amorphous InGaZnO$_{4}$ (a-InGaZnO$_{4}$), O atom (bonded to 2 In, 1 Ga and 1 Zn; 3.67 Å from the defect) at an O vacancy (charge 0; the missing O was bonded to 1 In, 1 Ga and 1 Zn; nearest metals In at 1.8 Å, Zn at 1.9 Å, Ga at 2.3 Å, In at 2.9 Å and In at 3.5 Å); HSE06 on r²SCAN geometries (remark: such values missed their lab check; a learned potential made the glass); nuclear quadrupole coupling constant C_Q of ¹⁷O 2.06 MHz